First-principles data

Compound & Space group & System & Theory & Remark & Result \\
\hline
h-BN & P63/mmc & Mg on B's site next to Si on B's site, at the measured lattice, charge +1, spin 1/2, about C1 symmetry, nucleus: B with 3 N at 1.44 to 1.45 Å, 1.44 Å from the atom with the most spin & HSE06 & - & quadrupole coupling eQVzz/h of ¹¹B 3.65 MHz; field-gradient asymmetry η 0.26; net spin on the atom (in its Voronoi cell) 0.006 electrons; net s spin on the atom (in its PAW sphere) -0.003 electrons; net p spin on the atom (in its PAW sphere) -0.003 electrons \\
4H-SiC & P63mc & B on Si's site next to Mg on Si's site, 4H polytype, charge -1, spin 1, on the quasi-cubic site of Si and the quasi-cubic site of Si, about C1 symmetry, nucleus: B with 4 C at 1.67 to 1.78 Å, part of the defect, 1.67 Å from the atom with the most spin & DD-PBE0 on HSE06 geometries & the ground state is unsure; the sign means little, as η is near 1 & quadrupole coupling eQVzz/h of ¹¹B -0.48 MHz \\
zinc-blende SiGe & - & $\mathrm{B_{Si}}$-$\mathrm{F_{i}}$ pair, an ordered alloy, charge -1, spin 1/2, about C3v symmetry, nucleus: B with 1 F at 1.43 Å and 3 Ge at 2.14 Å, part of the defect, 3.63 Å from the atom with the most spin & HSE06 & this charge is never the stable one; probably depends on the cell's size & quadrupole coupling eQVzz/h of ¹¹B 0.94 MHz; field-gradient asymmetry η 0.00; net spin on the atom (in its Voronoi cell) 0.008 electrons; net s spin on the atom (in its PAW sphere) 0.001 electrons; net p spin on the atom (in its PAW sphere) 0.005 electrons \\
β-silicon nitride & #176 & $\mathrm{B_{Si}}$-$\mathrm{Hf_{Si}}$ pair, charge 0, spin 1/2, about Cs symmetry, nucleus: B with 4 N at 1.56 to 1.69 Å, part of the defect, 1.59 Å from the atom with the most spin & HSE06 & - & quadrupole coupling eQVzz/h of ¹¹B -0.84 MHz; field-gradient asymmetry η 0.41; net spin on the atom (in its Voronoi cell) -0.011 electrons; net s spin on the atom (in its PAW sphere) -0.004 electrons; net p spin on the atom (in its PAW sphere) -0.013 electrons \\
aluminum nitride & - & $\mathrm{B_{Al}}$-$\mathrm{B_{Al}}$ pair, charge +1, spin 1/2, about C1 symmetry, nucleus: B with 4 N at 1.60 to 1.66 Å, part of the defect, 1.6 Å from the atom with the most spin & HSE06 & - & quadrupole coupling eQVzz/h of ¹¹B -0.25 MHz; field-gradient asymmetry η 0.89; net spin on the atom (in its Voronoi cell) -0.012 electrons; net s spin on the atom (in its PAW sphere) -0.005 electrons; net p spin on the atom (in its PAW sphere) -0.015 electrons \\